Task: estimate the rev-vdW-DF2 result for the decomposition of adsorbed Al(N(CH₃)₂)Cl₂ to adsorbed AlCl₂ and N(CH₃)₂ fragments on the Al-terminated (110) surface of γ-TiAl.
Answer: Al-N distance in the transition state (breaking bond) 3.23 Å, magnitude of the transition state's imaginary frequency (rigid slab) 88 cm-1, net Bader charge on the adsorbate in the transition state -1.50 e and zero-point correction to the forward barrier -0.05 eV

Task: estimate the rev-vdW-DF2 result for amidinate ligand transfer to the Al/Sc-terminated Al₃Sc(111) surface (AlH(Me-amd)* → AlH* + Me-amd*) (Me-amd: N,N'-dimethylacetamidinate) (remark: DFT didn't follow the whole path).
Answer: Al-N distance in the transition state (breaking bond) 2.00 Å, magnitude of the transition state's imaginary frequency (rigid slab) 120 cm-1, net Bader charge on the adsorbate in the transition state -0.65 e and zero-point correction to the forward barrier -0.02 eV

Q: What does rev-vdW-DF2 give for the reaction AlH(N(CH3)3)* → AlH* + N(CH3)3* on Al-terminated θ-CuAl2(001)?
A: The Al-N distance in the transition state (breaking bond) is 3.30 Å, the magnitude of the transition state's imaginary frequency (rigid slab) is 27 cm-1, the net Bader charge on the adsorbate in the transition state is -0.25 e and the zero-point correction to the forward barrier is -0.07 eV.

Task: estimate the rev-vdW-DF2 result for the reaction Al(Me-amd)(CH3)* → Al(CH3)* + Me-amd* on Al/Rh-terminated RhAl(110) (Me-amd: N,N'-dimethylacetamidinate).
Answer: Al-N distance in the transition state (breaking bond) 2.85 Å, magnitude of the transition state's imaginary frequency (rigid slab) 52 cm-1, net Bader charge on the adsorbate in the transition state 0.17 e and zero-point correction to the forward barrier 0.00 eV

Q: What does rev-vdW-DF2 give for the reaction Al(N(CH3)2)* + H* → Al* + HN(CH3)2* on Al-terminated Al3Ta(110)?
A: The Al-N distance in the transition state (breaking bond) is 3.07 Å, the N-H distance in the transition state (forming bond) is 1.64 Å, the magnitude of the transition state's imaginary frequency (rigid slab) is 956 cm-1, the net Bader charge on the adsorbate in the transition state is -0.43 e and the zero-point correction to the forward barrier is -0.06 eV.

Task: estimate the rev-vdW-DF2 result for ligand loss from Al(N(CH₃)₂)2* to give Al(N(CH₃)₂)* and N(CH₃)₂* on aluminum/cobalt-terminated CoAl(110).
Answer: Al-N distance in the transition state (breaking bond) 2.43 Å, magnitude of the transition state's imaginary frequency (rigid slab) 167 cm-1, net Bader charge on the adsorbate in the transition state 0.28 e and zero-point correction to the forward barrier -0.05 eV

Task: estimate the rev-vdW-DF2 result for AlH₃(N(CH₃)₃)* → AlH₃* + N(CH₃)₃* on the Al-terminated RuAl(100) surface.
Answer: Al-N distance in the transition state (breaking bond) 4.18 Å, magnitude of the transition state's imaginary frequency (rigid slab) 41 cm-1, net Bader charge on the adsorbate in the transition state -0.68 e and zero-point correction to the forward barrier -0.13 eV

Q: What does rev-vdW-DF2 give for the splitting of surface-bound AlH(Me-amd) into AlH and Me-amd adsorbates on the (111) face of copper (Me-amd: N,N'-dimethylacetamidinate) (remark: DFT didn't follow the whole path)?
A: The Al-N distance in the transition state (breaking bond) is 3.77 Å, the magnitude of the transition state's imaginary frequency (rigid slab) is 31 cm-1, the net Bader charge on the adsorbate in the transition state is 0.41 e and the zero-point correction to the forward barrier is -0.04 eV.